wurtzite CoO(0001) with 5.7 bridging OH per nm² (a model of native cobalt oxide), reaction O-H* + HfCp2Me2 → O-Hf(C5H5)Me2* + CpH (HfCp2Me2 = bis(cyclopentadienyl)dimethylhafnium), slab cell with a surface area of 1.40 nm² by rev-vdW-DF2//r2SCAN+rVV10 (remark: r2SCAN+rVV10 missed its lab check on barriers; a lower path may exist; this method nearly closes the oxide's gap) -> ΔE‡ (from the adsorbed state) 1.11 eV, apparent barrier (transition state vs. separated reactants) 0.47 eV
amorphous Si3N4 with 4.3 NH2 and 4.3 NH per nm², carrying the product of RuCpEt(CO)2 → RuC9H10O2* (with new covalent bonds), reaction Ru(C5H5)Et(CO)2* + H2 → RuH(C5H5)(CO)2* + C2H6, slab cell with a surface area of 1.16 nm² by rev-vdW-DF2//r2SCAN+rVV10 (remark: not checked against measurements; a higher saddle may lie on the way; an approximate top, which may be no true saddle; its edge-sharing tetrahedra may be unusually reactive; one patch of a glass that a learned potential made; the adsorbed and transition states count from slightly different forms of the surface; the reference surface relaxed to a lower form; the slab has a lower form) -> ΔE‡ (from the adsorbed state) 1.88 eV
amorphous SiO2 surface bearing 4.1 OH groups per nm², reaction C6H15Si* + H2O → C6H16OSi + H* at a full inhibitor layer of butyl(dimethylamino)dimethylsilane (bound by SiMe2(nBu)(NMe2) + H* → SiC6H15* + C2H7N; 2.1 per nm²), slab cell with a surface area of 1.45 nm² by optB88-vdW//r2SCAN+rVV10 (remark: r2SCAN+rVV10 missed its lab check on layers' densities and losses; a higher saddle may lie on the way; one patch of a glass that a learned potential made; the slab has a lower form) -> ΔE‡ (from the adsorbed state) 1.35 eV, apparent barrier (transition state vs. separated reactants) 0.86 eV
clean ruthenium (0001) surface, reaction C7H18NSi* + H2O → SiMe3(NEt2) + OH* at a full inhibitor layer of (diethylamino)trimethylsilane (bound by SiMe3(NEt2) → SiC7H18N* + ½ H2; 1.9 per nm²), slab cell with a surface area of 1.57 nm² by rev-vdW-DF2//r2SCAN+rVV10 (remark: r2SCAN+rVV10 missed its lab check on layers' densities and losses; includes a rearrangement of the surface) -> ΔE‡ (from the adsorbed state) 0.73 eV
bare TiN(100), reaction Mo(CO)6 → Mo(CO)5* + CO*, 1.16 nm² cell by r2SCAN+rVV10 (remark: this method missed its lab check on barriers; a higher saddle may lie on the way; an unconfirmed saddle) -> ΔE‡ (from the adsorbed state) 0.57 eV, apparent barrier (transition state vs. separated reactants) -1.09 eV
amorphous HfO2 surface bearing 6.7 OH groups per nm², reaction O-[C4H12NSi]* + Hf(OiPr)4 → O-Hf(OiPr)3* + [C4H12NSi]OiPr (Hf(OiPr)4 = tetraisopropoxohafnium) at a full inhibitor layer of bis(dimethylamino)dimethylsilane (bound by SiMe2(NMe2)2 + H* → SiC4H12N* + C2H7N; 1.7 per nm²), less one molecule per cell,, slab cell with a surface area of 1.19 nm² by optB88-vdW//r2SCAN+rVV10 (remark: not checked against measurements; crowded by its periodic images; one patch of a glass that a learned potential made) -> ΔE‡ (from the adsorbed state) 1.58 eV
clean copper (100) surface, reaction MoCl5 → MoCl4* + Cl* at a full inhibitor layer of butanethiol (bound by BuSH → C4H9S* + ½ H2; 5.9 per nm²), slab cell with a surface area of 1.01 nm² by r2SCAN+rVV10 (remark: not checked against measurements; an unconfirmed saddle; the adsorbed precursor is ionized, so this holds only at about one per cell) -> ΔE‡ (from the adsorbed state) 1.97 eV
bare C54-TiSi2(001), reaction HfCp(OMe)3 → Hf(C5H5)(OMe)2* + OMe* (HfCp(OMe)3 = (cyclopentadienyl)trimethoxohafnium), 1.57 nm² cell by optB88-vdW//r2SCAN+rVV10 (remark: r2SCAN+rVV10 missed its lab check on barriers; other bonds change too; the slab has a lower form) -> ΔE‡ (from the adsorbed state) 0.43 eV, apparent barrier (transition state vs. separated reactants) -2.97 eV
hydroxylated hexagonal La2O3(0001) (10.0 OH/nm²), reaction O-H* + Ru(dmbd)(CO)3 → O-Ru(CO)3(dmbd·H)* (Ru(dmbd)(CO)3 = tricarbonyl(2,3-dimethylbutadiene)ruthenium), slab cell with a surface area of 1.20 nm² by optB88-vdW//r2SCAN+rVV10 (remark: r2SCAN+rVV10 missed its lab check on barriers; a lower path may exist; other bonds change too; the slab has a lower form; the surface has many forms, and lower ones may exist) -> ΔE‡ (from the adsorbed state) 1.69 eV, apparent barrier (transition state vs. separated reactants) 0.79 eV
amorphous MoO3 with 4.1 × 10¹⁴ OH/cm² (model of Mo native oxide), reaction Hf(MeCp)2Me2 → HfC13H17* + CH3* (Hf(MeCp)2Me2 = dimethylbis(methylcyclopentadienyl)hafnium), slab cell with a surface area of 1.46 nm² by optB88-vdW//r2SCAN+rVV10 (remark: r2SCAN+rVV10 missed its lab check on barriers; a higher saddle may lie on the way; a spin crossing wasn't calculated; its electronic state is in doubt; one patch of a glass that a learned potential made; the path was followed in a higher electronic state) -> ΔE‡ (from the adsorbed state) 0.76 eV, apparent barrier (transition state vs. separated reactants) -0.39 eV
clean tungsten (110) surface, reaction C2F3O* + H2 → C2HF3O + H* at a full inhibitor layer of CF3COOH (bound by CF3COOH → C2OF3* + O* + ½ H2; 3.4 per nm²), slab cell with a surface area of 1.48 nm² by RPBE//r2SCAN+rVV10 (remark: r2SCAN+rVV10 missed its lab check on layers' densities and losses) -> ΔE‡ (from the adsorbed state) 0.05 eV, apparent barrier (transition state vs. separated reactants) 0.32 eV, maximum activation energy from any minimum along the reaction path 1.03 eV, reaction energy with the products still adsorbed, referenced to the separated reactants -0.11 eV, overall reaction energy, separated reactants to separated products 0.50 eV, byproduct desorption energy, E_des 0.61 eV
disordered RuO2 layer on Ru(0001), with 3.8 OH per nm² (a model of ruthenium's native oxide), reaction O-H* + hexyne → O-(hexyne·H)* (hexyne = 3-hexyne), 1.57 nm² cell by r2SCAN+rVV10 (remark: this method missed its lab check on barriers; a structure isn't fully relaxed; one patch of a glass that a learned potential made; other bonds change too; the path was followed in a higher electronic state) -> ΔE‡ (from the adsorbed state) 1.55 eV, apparent barrier (transition state vs. separated reactants) 0.16 eV